DFT results

Crystal  System  Theory  Remark  Result
SiMe2(NMe2)2 adsorbed on bare In0.5Ga0.5As(110)  coverage 0.69 per nm², intact  rev-vdW-DF2//r²SCAN+rVV10  the same calculation in r2SCAN+rVV10 missed its lab check; the alloy is an ordered stand-in  binding energy to the surface (negative if bound) -0.94 eV
HNMe2 adsorbed on GaAs(100)-(2×2), ending in As-S pairs  coverage 0.78 per nm², intact  rev-vdW-DF2//r²SCAN+rVV10  not checked against measurements  binding energy to the surface (negative if bound) -0.93 eV
RuCp2 adsorbed on hydroxylated monoclinic ZrO2(-111), with 2.3 terminal OH, 2.3 bridging OH and 2.3 H2O per nm²  associative (non-dissociative) adsorption at 0.75 nm⁻²  ωB97M-V//r²SCAN+rVV10  not checked against measurements  binding energy to the surface (negative if bound) -0.86 eV
MoOBr adsorbed on the Si-terminated Mo3Si(110) surface pre-covered by 11.8 O nm⁻²  1.35 nm² surface supercell  r²SCAN+rVV10//rev-vdW-DF2  the same calculation in rev-vdW-DF2 missed its lab check on clean surfaces; the surface itself rearranges; the layer rearranges into a higher form than its reference, and a lower one may exist; the layer has a lower arrangement that the search missed  ΔE_ads (negative for stable adsorption) -4.85 eV; shift in adsorption energy vs. the clean surface (positive if weaker) 0.31 eV
O2 adsorbed on the (10-10) face of β-Si3N4 carrying 4.5 × 10¹⁴ cm⁻² NH2 and 4.5 × 10¹⁴ cm⁻² NH  associative (non-dissociative) adsorption at 0.76 nm⁻²  ωB97M-V//r²SCAN+rVV10  not checked against measurements; at best metastable, as a reacted form is lower in r2SCAN+rVV10  binding energy to the surface (negative if bound) -0.16 eV
adsorbed SiHI3 on Co/Si-terminated CoSi2(110)  -  rev-vdW-DF2  this method missed its lab check; some starts fell apart, so it may be short-lived  ΔE_ads (negative for stable adsorption) -1.10 eV; energy of formation from HI(g), SiH4(g) and H2(g) -3.12 eV
CH4 on clean IrO2(110)  associative (non-dissociative) adsorption at 0.83 nm⁻²  RPBE  the same calculation in r2SCAN+rVV10 missed its lab check; the thin slab distorts  binding energy to the surface (negative if bound) -0.11 eV
Mo(N(CH3)2)4 adsorbed on Si-terminated tetragonal MoSi2(112) precovered with 4.8 I per nm²  1.65 nm² surface supercell  RPBE//rev-vdW-DF2  the same calculation in rev-vdW-DF2 missed its lab check on clean surfaces; includes a transfer of charge that depends on the cell, and is probably overstated  ΔE_ads (negative for stable adsorption) -0.45 eV
NiCl2 adsorbed on Ni(111)  -  RPBE//rev-vdW-DF2  the same calculation in rev-vdW-DF2 missed its lab check  ΔE_ads (negative for stable adsorption) -1.83 eV; formation energy relative to Ni(s), HCl(g) and H2(g) -0.87 eV
CF4 adsorbed on Ge(100)-(2×1), with one Cl on each dimer atom  coverage 0.78 per nm², intact  RPBE-D3//r²SCAN+rVV10  not checked against measurements  binding energy to the surface (negative if bound) -0.08 eV
Ti(CH3)Cl3 adsorbed on the Al-terminated Al3Ti(110) surface pre-covered by 10.7 C nm⁻²  1.4 nm² surface supercell  r²SCAN+rVV10//rev-vdW-DF2  the same calculation in rev-vdW-DF2 missed its lab check on clean surfaces; the surface itself rearranges; the layer rearranges into a lower form than its reference; an adsorbed state may be short-lived; it may split as it lands; may include a further rebuilding of the surface  ΔE_ads (negative for stable adsorption) -4.37 eV; shift in adsorption energy vs. the clean surface (positive if weaker) -2.03 eV
CH2CNH surface species on NiSi(010) with Ni and Si in the outermost layer (axis lengths b < a < c)  -  RPBE//rev-vdW-DF2  the same calculation in rev-vdW-DF2 missed its lab check  ΔE_ads (negative for stable adsorption) -1.92 eV; energy of formation from CH4(g), NH3(g) and H2(g) 2.51 eV
bare m-WO3(001) with adsorbed CF2  associative (non-dissociative) adsorption at 0.92 nm⁻²  rev-vdW-DF2//r²SCAN+rVV10  not checked against measurements; a self-trapped state could be lower; the gap nearly closes, so it's sensitive to the cell and method  binding energy to the surface (negative if bound) -2.28 eV
W(CO)6 adsorbed on W(110)-(2×1)-O with 0.5 ML O in threefold hollows  associative (non-dissociative) adsorption at 0.88 nm⁻²  r²SCAN+rVV10  not checked against measurements; at best metastable, as a reacted form is lower in r2SCAN+rVV10  binding energy to the surface (negative if bound) -1.08 eV
AlH(CH3)2 on the Al-precovered (15.8 atoms nm⁻²), Al/Rh-terminated RhAl(110) surface  1.01 nm² surface supercell  RPBE//rev-vdW-DF2  the same calculation in rev-vdW-DF2 missed its lab check on clean surfaces  ΔE_ads (negative for stable adsorption) -0.84 eV
Rh(CH2CHCH2)(CO)2 adsorbed on Si-terminated MnP-type RhSi(011) (axes b < a < c) precovered with 7.6 I per nm²  1.58 nm² surface supercell  optB88-vdW//rev-vdW-DF2  the same calculation in rev-vdW-DF2 missed its lab check on clean surfaces; an adsorbed state may be short-lived  ΔE_ads (negative for stable adsorption) -0.76 eV
TiCpCl3 adsorbed on Si-terminated C54-TiSi2(111) precovered with 3.3 (Cp) per nm²  1.82 nm² surface supercell  optB88-vdW//rev-vdW-DF2  the same calculation in rev-vdW-DF2 missed its lab check on clean surfaces  ΔE_ads (negative for stable adsorption) -0.85 eV
Sn(NMe2)4 adsorbed on α-cristobalite SiO2(101) with 4.9 F per nm²  associative (non-dissociative) adsorption at 0.61 nm⁻²  ωB97M-V//r²SCAN+rVV10  not checked against measurements  binding energy to the surface (negative if bound) -0.91 eV
B2H6 adsorbed on hydroxylated monoclinic HfO2(001), with 7.6 bridging OH per nm²  coverage 0.95 per nm², intact  RPBE-D3//r²SCAN+rVV10  not checked against measurements; at best metastable, as a reacted form is lower in r2SCAN+rVV10  binding energy to the surface (negative if bound) -0.37 eV
SiMe3Cl adsorbed on GaN(0001), with three F for every four top Ga atoms  associative (non-dissociative) adsorption at 0.95 nm⁻²  RPBE-D3//r²SCAN+rVV10  not checked against measurements; the slab has an unscreened polarization field; at best metastable, as a reacted form is lower in r2SCAN+rVV10; a bond of the surface opens  binding energy to the surface (negative if bound) -1.24 eV
SiH3Cl adsorbed on the Si-terminated NbSi2(10-12) surface pre-covered by 16.9 Nb nm⁻²  1.53 nm² surface supercell  optB88-vdW//rev-vdW-DF2  the same calculation in rev-vdW-DF2 missed its lab check on clean surfaces; an adsorbed state may be short-lived; it may split as it lands; the layer has a lower arrangement that the search missed; the layer is metastable  ΔE_ads (negative for stable adsorption) -2.34 eV
Ru(EtCp)2 adsorbed on hydroxylated bixbyite In2O3(111), with 3.4 bridging OH per nm²  associative (non-dissociative) adsorption at 0.56 nm⁻²  r²SCAN+rVV10  not checked against measurements  binding energy to the surface (negative if bound) -1.23 eV
CuCl adsorbed on Al/Cu-terminated η2-CuAl(001) (axes b < c < a)  -  rev-vdW-DF2  this method missed its lab check  ΔE_ads (negative for stable adsorption) -3.52 eV; formation energy relative to Cu(s), HCl(g) and H2(g) -1.43 eV
CF4 adsorbed on Rh(100)  -  optB88-vdW//rev-vdW-DF2  the same calculation in rev-vdW-DF2 missed its lab check  ΔE_ads (negative for stable adsorption) -0.22 eV; energy of formation from HF(g), CH4(g) and H2(g) 2.24 eV